Calculated properties

According to HSE06 on r2SCAN+rVV10 geometries, yttrium replacing hafnium paired with a vacancy of oxygen at the 180-degree domain wall on (010) in polar orthorhombic (Pca21) HfO2 (wall: locally Pbca with tetragonal pattern reversed and polar layers in register, charge: +1, defect positions: (0, 0, 0) and (0.25, -0.25, -0.25) in nonpolar parent cell, site: O (CN 3), wall area per complex: 53 Å², wall motion: O crosses cation plane) (remark: not checked against measurements) has a domain-wall motion barrier without the defect, for the same wall area of 0.930 eV.